Formula & Space group & Theory & Energy of formation [eV per atom] \\
\hline
ordered Ba$_{0.75}$Sr$_{0.25}$B$_2$O$_4$ & P2 & r²SCAN & -2.89 \\
TiCo$_2$Be & Fm$\bar{3}$m & r²SCAN & -0.35 \\